First-principles data

When germanium-site gallium (9-fold site) in ScNi6Ge4 (space group P-6m2) (1 out of 12) is calculated with DFT-PBEsol, the electronic DOS in a window of about ±0.4 eV centered on the Fermi energy is 0.505 states/eV per atom.
When silver-site cadmium (next to 6 Ag, 3 Co and 3 Ni) in Co5Ni3Ag2 (space group P3m1) (with 25% cadmium) is calculated with WC, the electronic DOS in a window of about ±0.4 eV centered on the Fermi energy is 1.009 states/eV per atom, the spin polarization P close to the Fermi level is -63.68 %, the net spin magnetisation per cell is 20.7 Bohr magnetons and the highest spin moment of any atom is 1.730 Bohr magnetons.
We ran r2SCAN+SOC on a neutral Ga-on-Mg antisite in Ba2Mg2Ga (space group C2/c) (40-atom cell) and found that its electronic DOS in a window of about ±0.4 eV centered on the Fermi energy is 0.604 states/eV per atom.
We ran DFT-HSE06 on germanium-site arsenic in Sn2GeSi9 (space group P3m1) (1 out of 4) and found that its electronic DOS in a window of about ±0.4 eV centered on the Fermi energy is 0.128 states/eV per atom.
We ran HSE12 on TaW5Au2 (space group P-4m2) and found that its electronic DOS in a window of about ±0.4 eV centered on the Fermi energy is 0.618 states/eV per atom.
We ran rMS-RPBEl on a neutral tin vacancy defect (10-fold site) in Ni2Sn3 (space group P63/mmc) (supercell of 30 atoms) and found that its electronic DOS in a window of about ±0.4 eV centered on the Fermi energy is 0.430 states/eV per atom.
When hafnium-site zirconium in Hf4SiP (space group P4/mcc) (1 out of 16) is calculated with DFT-HSE06, the electronic DOS in a window of about ±0.4 eV centered on the Fermi energy is 0.288 states/eV per atom.
When Y2Co3Ge (space group P63/mmc) is calculated with v2-sregTM, the electronic DOS in a window of about ±0.4 eV centered on the Fermi energy is 1.163 states/eV per atom.
We ran r2SCAN-L on a neutral silicon vacancy defect (site 1 of 5) in GeSi8C3 (space group Pmm2) (supercell of 24 atoms) and found that its electronic DOS in a window of about ±0.4 eV centered on the Fermi energy is 0.194 states/eV per atom.
When 1T-vanadium disulfide is calculated with optB88-vdW, the electronic DOS in a window of about ±0.4 eV centered on the Fermi energy is 0.660 states/eV per atom, the spin polarization P close to the Fermi level is 9.34 % and the highest spin moment of any atom is 0.542 Bohr magnetons.
When a neutral palladium vacancy defect in FeCo2PdNi4 (space group P-4m2) (supercell of 32 atoms) is calculated with DFT-PBEsol, the electronic DOS in a window of about ±0.4 eV centered on the Fermi energy is 1.159 states/eV per atom, the spin polarization P close to the Fermi level is -62.01 %, the net spin magnetisation per cell is 35.61 Bohr magnetons and the highest spin moment of any atom is 2.701 Bohr magnetons.
We ran DFT-PBEsol on YRh2NiSi2 (space group Imma) and found that its electronic DOS in a window of about ±0.4 eV centered on the Fermi energy is 0.405 states/eV per atom.
When nickel-site gold (site 2 of 3) in Ni5Al (space group Cmmm) (1 out of 30) is calculated with DFT-HSE06 (remark: doubtful: the cells may be in different spin or electronic states, so their differences needn't come from the stated change), the electronic DOS in a window of about ±0.4 eV centered on the Fermi energy is 0.242 states/eV per atom, the spin polarization P close to the Fermi level is -4.97 %, the net spin magnetisation per cell is 18.95 Bohr magnetons and the highest spin moment of any atom is 0.904 Bohr magnetons.
When a neutral Cu vacancy (next to 1 Au, 1 Cu and 6 Sn) in AuCuSn2 (space group P-3m1) (36-atom cell) is calculated with DFT-PBEsol, the electronic DOS in a window of about ±0.4 eV centered on the Fermi energy is 0.351 states/eV per atom.
When B substituting for N in Ti4ZnInN2 (space group P-6m2) (1 in 8) is calculated with DFT-PBEsol, the electronic DOS in a window of about ±0.4 eV centered on the Fermi energy is 0.481 states/eV per atom.
When iron-site chromium in MgFe2Pd9 (space group P4/mmm) (1 out of 8) is calculated with DFT-r2SCAN, the electronic DOS in a window of about ±0.4 eV centered on the Fermi energy is 0.722 states/eV per atom, the spin polarization P close to the Fermi level is -20.96 %, the net spin magnetisation per cell is 35.95 Bohr magnetons and the highest spin moment of any atom is 3.473 Bohr magnetons.